Computed values

formula, case, theory, remark, result
elementary step BH2N(C(CH3)(NCH3))(CH3)* → BH2* + Me-amd* on the (111) surface of rhodium, "Me-amd: N,N'-dimethylacetamidinate", harmonic transition-state theory on rev-vdW-DF2, this method missed its lab check on barriers, log10 k_fwd (s⁻¹) at 200 °C 5.1; log10 k_fwd (s⁻¹) at 300 °C 6.6; log10 k_fwd (s⁻¹) at 400 °C 7.6; log10 of the backward rate constant in site⁻¹ s⁻¹ at 300 °C and unit coverages 8.5; log10 of the fraction of gas-phase collisions with the surface that lead to reaction at 300 °C 0.0
surface reaction CH3OH(ads) + Br(ads) → CH3O(ads) + HBr(ads) on Mo(111), -, harmonic transition-state theory on RPBE//rev-vdW-DF2, -, log10 of the forward reaction rate per site in s⁻¹ at unit coverages and 200 °C -0.9; log10 of the forward reaction rate per site in s⁻¹ at unit coverages and 300 °C 1.6; log10 of the forward reaction rate per site in s⁻¹ at unit coverages and 400 °C 3.4; log10 of the backward rate constant in site⁻¹ s⁻¹ at 300 °C and unit coverages 13.1
the reaction Ru(cymene)* + O* → Ru* + cyclo[C(CH(CH3)2)CHCHC(CH3)(O)CHCH]* on Ru(10-11), cymene: p-cymene, harmonic transition-state theory on RPBE//rev-vdW-DF2, "the saddle is only one stage's, and another may be higher; DFT didn't follow the whole path", log10 of the forward reaction rate per site in s⁻¹ at unit coverages and 200 °C -19.3; log10 of the forward reaction rate per site in s⁻¹ at unit coverages and 300 °C -13.9; log10 of the forward reaction rate per site in s⁻¹ at unit coverages and 400 °C -10.1; log10 of the backward rate constant in site⁻¹ s⁻¹ at 300 °C and unit coverages -0.3
IrF6* → IrF5* + F* on Ir(111) precovered with 5.8 NH/nm², 1.03 nm² of surface per periodic cell, harmonic transition-state theory on optB88-vdW//rev-vdW-DF2, "the same calculation in rev-vdW-DF2 missed its lab check on clean surfaces' barriers; the layer rearranges into a higher form than its reference, and a lower one may exist; may be too fast, as any rise to the separated fragments isn't counted", "log10 k_fwd (s⁻¹) at 200 °C 6.6; log10 k_fwd (s⁻¹) at 300 °C 7.6; log10 k_fwd (s⁻¹) at 400 °C 8.3; common logarithm of the reaction probability per surface collision from the gas phase at 300 °C, layer blocking not included 0.0"
the reaction SiF* + H* → HF* + Si* on Si-terminated hexagonal MoSi2(10-11), -, harmonic transition-state theory on optB88-vdW//rev-vdW-DF2, the same calculation in rev-vdW-DF2 missed its lab check on barriers, log10 of the forward reaction rate per site in s⁻¹ at unit coverages and 200 °C -7.5; log10 of the forward reaction rate per site in s⁻¹ at unit coverages and 300 °C -3.8; log10 of the forward reaction rate per site in s⁻¹ at unit coverages and 400 °C -1.3; log10 of the backward rate constant in site⁻¹ s⁻¹ at 300 °C and unit coverages 8.6